Computed values

r2SCAN + spin-orbit coupling predicts that Bi2 Cl9 Cs2 K1 [P321, trigonal] has a valence spin splitting of 4 meV, a conduction spin splitting of 26 meV and a conduction spin splitting coefficient α of 0.33 eV Å.
r2SCAN + spin-orbit coupling gives I1 P1 Si1 [Pca2$_{1}$, orthorhombic] a valence spin splitting of 7 meV, a valence spin splitting coefficient α of 0.17 eV Å and a conduction spin splitting of 25 meV.
r2SCAN + spin-orbit coupling gives Sr4GeAs4 [P42/nmc] a valence spin splitting of 0.00 meV, a valence spin splitting coefficient α of 0.00 eV Å, a conduction spin splitting of 0.00 meV and a conduction spin splitting coefficient α of 0.00 eV Å.
r2SCAN + spin-orbit coupling predicts that Li1 Nb1 O3 [Amm2, orthorhombic] has a valence spin splitting of 0.00 meV and a conduction spin splitting of 0.00 meV.
r2SCAN + spin-orbit coupling gives Ag2 Ge1 In2 S6 [Cc, monoclinic] a valence spin splitting of 0.00 meV and a conduction spin splitting of 0.00 meV.
r2SCAN + spin-orbit coupling predicts that Ba4P2S [Fd-3m] has a valence spin splitting of 0.00 meV, a valence spin splitting coefficient α of 0.00 eV Å, a conduction spin splitting of 0.00 meV and a conduction spin splitting coefficient α of 0.00 eV Å.
r2SCAN + spin-orbit coupling predicts that MoSi2-type OsAl$_{2}$ has a valence spin splitting of 0.00 meV, a valence spin splitting coefficient α of 0.00 eV Å, a conduction spin splitting of 0.00 meV and a conduction spin splitting coefficient α of 0.00 eV Å.
r2SCAN + spin-orbit coupling predicts that Cs2AgVSe4 [Fddd] has a valence spin splitting of 0.00 meV, a valence spin splitting coefficient α of 0.00 eV Å, a conduction spin splitting of 0.00 meV and a conduction spin splitting coefficient α of 0.00 eV Å.
r2SCAN + spin-orbit coupling predicts that anti-K2NiF4-type Ba$_{4}$As$_{2}$O has a valence spin splitting of 0.00 meV, a valence spin splitting coefficient α of 0.00 eV Å, a conduction spin splitting of 0.00 meV and a conduction spin splitting coefficient α of 0.00 eV Å.
r2SCAN + spin-orbit coupling predicts that Bi1 F5 K2 [Pnma, orthorhombic] has a valence spin splitting of 0.00 meV, a valence spin splitting coefficient α of 0.00 eV Å, a conduction spin splitting of 0.00 meV and a conduction spin splitting coefficient α of 0.00 eV Å.
r2SCAN + spin-orbit coupling predicts that Cl2 S2 [Fdd2, orthorhombic] has a valence spin splitting of 0.00 meV and a conduction spin splitting of 2 meV.
r2SCAN + spin-orbit coupling gives RbGeBrF2 [P21/m] a valence spin splitting of 0.00 meV, a valence spin splitting coefficient α of 0.00 eV Å, a conduction spin splitting of 0.00 meV and a conduction spin splitting coefficient α of 0.00 eV Å.
r2SCAN + spin-orbit coupling gives Ga1 Na1 O3 Rb2 [C2/m, monoclinic] a valence spin splitting of 0.00 meV, a valence spin splitting coefficient α of 0.00 eV Å, a conduction spin splitting of 0.00 meV and a conduction spin splitting coefficient α of 0.00 eV Å.
r2SCAN + spin-orbit coupling gives Bi1 Cl6 La1 [C2/m, monoclinic] a valence spin splitting of 0.00 meV, a valence spin splitting coefficient α of 0.00 eV Å, a conduction spin splitting of 0.00 meV and a conduction spin splitting coefficient α of 0.00 eV Å.
r2SCAN + spin-orbit coupling predicts that Cd4 Mg1 S5 [I$\bar{4}$, tetragonal] has a valence spin splitting of 0.00 meV and a conduction spin splitting of 0.00 meV.
r2SCAN + spin-orbit coupling predicts that C15H16AgN3O3S [P-1] has a valence spin splitting of 0.00 meV, a valence spin splitting coefficient α of 0.00 eV Å, a conduction spin splitting of 0.00 meV and a conduction spin splitting coefficient α of 0.00 eV Å.